DFT results

ilmenite sodium metaantimonate [R-3], (11-20) surface plane, thickness t = 8.0 Å
functional: HSE06@PBE
calculated Eg^dir: 3.715 eV
experiment: bulk NaSbO3 (ilmenite, R-3): band gap 3.6 eV

MgPbO2 [P4mm], sheet, 2 layers
functional: HSE06@PBE
calculated Eg^dir: 2.606 eV

trigonal MoSeTe [P-3m1], 2D sheet, 3-layer slab
functional: HSE06@PBE
calculated Eg^dir: 1.852 eV

In3GaN4 [R3m], (11-20) surface, 5.2 Å film
functional: DFT (PBEsol)
calculated Eg^dir: 0.525 eV